First-principles data

Calculations on ZnSnP2 (zinc tin phosphide) (space group No. 115) (temperature: 775, phases: crystal) with r²SCAN yield a volume of the crystal at 775 K, by ab initio dynamics of 22.99 Å³ per atom.